Calculated properties

crystal, symmetry, case, functional, computed E_g [eV], expt.
InGaP₂, "P3m1, #156", using the InAlP₂ cell parameters, r2SCAN+rVV10, 1.02, InGaP2 (phase not stated): band gap 1.83 eV (p-type)
InAl₂N₃, "I-4m2, #119", using the GaAl₂N₃ cell parameters, PBE, 2.16, -
TlCl (thallium monochloride), "Fm-3m, #225", -, HSE06@PBE, 3.11, "TlCl (cubic, Pm-3m): band gap 3.2 eV"
TiNb₂CN₂, "I4/mmm, #139", -, LDA, 0.00, -
Na3OCl, Pm-3m, +1% biaxial strain in the (001) plane, HSE06@PBE, 3.66, -
LiI (lithium iodide), "Fm-3m, #225", -, LDA, 4.03, band gap 6.1 eV (NaCl structure)
SrGe₄, "I4/mmm, #139", -, PBE, 0.00, -
wurtzite carborundum, -, [0001] axis strained uniaxially by -2.4%, LDA, 2.22, "unstrained SiC (2H, P63mc): band gap 3.3 eV (indirect)"
K₂ZnF₄ (dipotassium tetrafluorozincate), "I4/mmm, #139", -, r²SCAN, 5.06, -
NbIr, Pmma, on the lattice of WIr, PBEsol, 0.00, "unstrained NbIr (phase not stated): band gap 0 eV (a metal, no gap)"
BaSb₂O₆ (barium metaantimonate), "P-31m, #162", -, LDA, 2.94, -
β-cristobalite silicon(IV) oxide, "I-42d, #122", ε_biax = +1.5% in the (001) plane, PBE+D3(BJ), 6.55, "unstrained SiO2 (amorphous, fused silica): band gap 9.0 eV (298 K)"